Computed values

According to DFT-HSE06, Mo on Ge's site in diamond-cubic Ge (space group Fd-3m) (net spin 2 μB at charge 0 and 1 μB at charge -1) (remark: the spin is unsure; such barriers missed their lab check, and real ones can be far lower) has an electron capture barrier E<sub>b</sub> (classical, CCD, initial charge state q = 0) of 0.00 eV, a Marcus barrier for electron capture in charge state 0 of 0.00 eV, a classical hole trapping barrier from configuration-coordinate potential energy curves, defect charge -1 before capture of 2.02 eV and a Marcus hole-capture barrier, q = -1 of 1.63 eV.
At the DFT-r2SCAN level, the point defect Be<sub>C</sub> in 4H-SiC (k configuration on the C sublattice, M(q = -1) = 1 μ_B, M(q = -2) = 0 μ_B) (remark: the same atoms are lower as another defect; such barriers missed their lab check, and real ones can be far lower) shows an electron capture barrier E<sub>b</sub> (classical, CCD, initial charge state q = -1) of 0.07 eV, a Marcus barrier for electron capture in charge state -1 of 0.06 eV and a Marcus hole-capture barrier, q = -2 of 1.48 eV.
According to HISS, Co on Ga's site in wurtzite GaN (space group P63mc) (net spin 5 μB at charge +1 and 4 μB at charge 0) (remark: such barriers missed their lab check, and real ones can be far lower) has a classical hole trapping barrier from configuration-coordinate potential energy curves, defect charge 0 before capture of 0.09 eV and a Marcus hole-capture barrier, q = 0 of 0.09 eV.
At the HISS level, the point defect O<sub>N</sub> in β-Si<sub>3</sub>N<sub>4</sub> (nitrogen site having 3 silicon neighbours, mean distance 1.73 Å, excess of spin-up over spin-down worth 1 μB at charge 0 and 0 μB at charge -1) (remark: one charge is never the lowest (negative U); such barriers missed their lab check, and real ones can be far lower) shows an electron capture barrier E<sub>b</sub> (classical, CCD, initial charge state q = 0) of 0.14 eV, a Marcus barrier for electron capture in charge state 0 of 0.13 eV, a classical hole trapping barrier from configuration-coordinate potential energy curves, defect charge -1 before capture of 2.42 eV and a Marcus hole-capture barrier, q = -1 of 1.77 eV.
According to DD-r2SCAN, the point defect Ir<sub>Hf</sub> in monoclinic HfO<sub>2</sub> (space group P2<sub>1</sub>/c, monoclinic) (net spin moment: 1 μB for charge -4, 0 μB for charge -5, metastable defect configuration for charge -5) (remark: one charge is never the lowest (negative U); an unsure charge correction; such barriers missed their lab check, and real ones can be far lower) has an electron capture barrier E<sub>b</sub> (classical, CCD, initial charge state q = -4) of 0.06 eV and a Marcus barrier for electron capture in charge state -4 of 0.06 eV.
At the DFT-HSE06 level, the point defect H<sub>i</sub> in alpha-quartz SiO<sub>2</sub> (total magnetic moment 1 μB for q = 0 and 0 μB for q = -1) (remark: one charge is never the lowest (negative U); one vibration describes it poorly; such barriers missed their lab check, and real ones can be far lower) shows an electron capture barrier E<sub>b</sub> (classical, CCD, initial charge state q = 0) of 0.07 eV, a Marcus barrier for electron capture in charge state 0 of 0.02 eV and a Marcus hole-capture barrier, q = -1 of 0.40 eV.
At the DFT-r2SCAN level, a vacancy of Zn in InGaZnO4 (space group P2/m) (with its cations ordered, net spin 1 μB at charge -1 and 0 μB at charge -2) (remark: one charge is never the lowest (negative U); such barriers missed their lab check, and real ones can be far lower) shows an electron capture barrier E<sub>b</sub> (classical, CCD, initial charge state q = -1) of 0.41 eV.
According to HISS, the point defect C<sub>O</sub> in monoclinic Ga<sub>2</sub>O<sub>3</sub> (3-fold Ga-coordinated O site, mean distance 1.87 Å, total magnetic moment 0 μB for q = +2 and 1 μB for q = +1, metastable configuration for q = +2) (remark: one charge is never the lowest (negative U); a lower electronic state was found; the host also self-traps holes; such barriers missed their lab check, and real ones can be far lower) has a classical hole trapping barrier from configuration-coordinate potential energy curves, defect charge +1 before capture of 0.04 eV and a Marcus hole-capture barrier, q = +1 of 0.02 eV.